Calculated properties

According to rev-vdW-DF2//r2SCAN+rVV10, the etch step *AuCl2 + *Cl → AuCl3(g) (the Au is an adatom, and takes Cl from the terrace) on Au(111) with 0.9 Cl/nm² on the terrace (1.16 nm² cell) (remark: not checked against measurements) has a net reaction energy after product desorption of 3.40 eV, a ΔE_reaction (product adsorbed, most stable form found) of 0.47 eV and a desorption energy of the gaseous product from its lowest adsorbed form found of 2.94 eV.

According to RPBE//r2SCAN+rVV10, the reaction SiH2Cl* → SiH2* + Cl* (decomposition of an adsorbed fragment; the group's Cl moves to a surface Si atom that is three or more bonds from its site, and its Si atom bonds to a surface Si atom that is two bonds from its site) at the two atoms of one dimer (Si-SiH2Cl and Si-Cl) on otherwise bare Si(001)-(2×1) strained −1.5% in plane (2.29 nm² cell) (remark: not checked against measurements; a state with two lone dangling bonds may have a lower, spin-polarized form) has a reaction energy ΔE of -0.24 eV.

According to RPBE//r2SCAN+rVV10, the reaction Br* + H* → HBr(g) (recombinative desorption) at two neighbouring top atoms (Ge-Br and Ge-H) on otherwise H-terminated Si(111) (1.15 nm² cell) (remark: not checked against measurements) has a reaction energy including product desorption of 2.15 eV, a ΔE(ads. products), pre-desorption reaction energy of 2.16 eV and a ΔE_des of the gaseous product of -0.01 eV.

At the rev-vdW-DF2 on r2SCAN+rVV10 geometries level, the reaction Si-N + HF → Si-F + H-N of one molecule with one Si-N bond in hydrogenated amorphous silicon nitride (SiN:H) with 20% H (modelled as Si44N62H26) (at one 1.78 Å bond picked for a low transition state, with the attacked Si bonded to 4 N, and the leaving N to 1 H and 2 Si at angles of 112° and 133° to the bond) (remark: the same calculation in r2SCAN+rVV10 missed its lab check on reaction energies; the glass is a bond-switching model; the attacked bond doesn't fully break) shows an E(product) − E(empty glass) − E(free molecule) of -0.53 eV.

At the rev-vdW-DF2//r2SCAN+rVV10 level, the etch step *MoCl2 + *Cl → MoCl3(g) (the Mo is an adatom, and takes Cl from the terrace) on Mo(110) with 3.6 Cl/nm² on the terrace (1.12 nm² cell) (remark: not checked against measurements; other bonds change too) shows a reaction energy with the adsorbed products as the final state of 1.13 eV.

According to r2SCAN+rVV10//rev-vdW-DF2, Cl abstraction from SiCl3N(C(CH3)(NCH3))(CH3)* by the Si-terminated CoSi2(111) surface to give SiCl2N(C(CH3)(NCH3))(CH3)* and Cl* (remark: not checked against measurements; a lower, chelated state may have been missed) has a reaction energy with each species adsorbed separately of -1.78 eV.

According to optB88-vdW//r2SCAN+rVV10, the reaction Ru(PhEt)(Et-chd) → Ru(PhEt)* + Et-chd (Ru(PhEt)(Et-chd) = (1-ethyl-1,4-cyclohexadiene)(ethylbenzene)ruthenium) at a full inhibitor layer of trimethoxy(propyl)silane (bound by Si(nPr)(OMe)3 + H* → SiC5H13O2* + CH4O; 2.8 per nm²), less one molecule per cell, on amorphous SiO2 with 4.1 OH per 100 Å² of surface (1.45 nm² cell) (remark: not checked against measurements; one patch of a glass that a learned potential made; the slab has a lower form) has an overall energy change of reaction from isolated reactants to isolated products of 2.51 eV.

According to RPBE//rev-vdW-DF2, the reaction CHCHCH* → C2H2* + CH* on Al/Ni-terminated NiAl(110) (remark: not checked against measurements) has a reaction energy with each species adsorbed separately of 0.00 eV.

According to optB88-vdW//r2SCAN+rVV10, the reaction FC6H4NH2 → FC6H4NH2* (which only swaps a proton with the surface) on amorphous HfO2 with 6.7 OH per 100 Å² of surface (1.19 nm² cell) (remark: not checked against measurements; one patch of a glass that a learned potential made; other bonds change too; the step only swaps a proton, and leaves the molecule whole) has a ΔE, separated reactants → adsorbed products of -1.41 eV.

According to optB88-vdW//r2SCAN+rVV10, the reaction O-[C3H9Si]* + MoO2Cl2 → O-MoOCl2(O[C3H9Si])* at a full inhibitor layer of (dimethylamino)trimethylsilane (bound by SiMe3(NMe2) + H* → SiC3H9* + C2H7N; 2.5 per nm²), less one molecule per cell, on a-Si2N2O surface with 1.7 NH2 nm⁻², 3.4 OH nm⁻² and 3.4 NH nm⁻² (1.18 nm² cell) (remark: not checked against measurements; its edge-sharing tetrahedra may be unusually reactive; one patch of a glass that a learned potential made; the slab has a lower form) has a ΔE, separated reactants → adsorbed products of -0.36 eV.

At the optB88-vdW//rev-vdW-DF2 level, the surface reaction Al(CH3CH(CH2)CH3)F(ads) → AlF(ads) + CH3CH(CH2)CH3(ads) on IrAl(110) with Al/Ir termination (remark: this method puts whole depositions too far uphill) shows a reaction energy with each species adsorbed separately of 0.06 eV.

At the HSE06-D3(BJ)//r2SCAN+rVV10 level, the reaction O-H* + MoO2Cl2 → O-MoO2Cl* + HCl at a full inhibitor layer of butanethiol (bound by BuSH + OH* → C4H9S* + H2O; 3.1 per nm²), less one molecule per cell, on amorphous Ta2O5 with 4.7 OH per nm² (1.27 nm² cell) (remark: not checked against measurements; one patch of a glass that a learned potential made; the separated products may be too high; the slab has a lower form) shows an overall energy change of reaction from isolated reactants to isolated products of -0.55 eV.